Simulation summary

r²SCAN run on rhombohedral ordered Sr0.8Ca0.2O in #166, temperature: 600 finished: lattice thermal conductivity in its best direction at 600 K by the Boltzmann equation in r2SCAN = 3.60 W/(m K), mean lattice thermal conductivity with one isotope of each element at 600 K by the Boltzmann equation in r2SCAN = 3.50 W/(m K), share of the heat-carrying phonons' scattering that is by four-phonon collisions at 600 K by the Boltzmann equation in r2SCAN = 14.5 %, free path beyond which half of the heat is carried at 600 K by the Boltzmann equation in r2SCAN = 18.7 nm, lattice thermal conductivity along a at 600 K by the Boltzmann equation in r2SCAN = 3.60 W/(m K), lattice thermal conductivity along b at 600 K by the Boltzmann equation in r2SCAN = 3.60 W/(m K)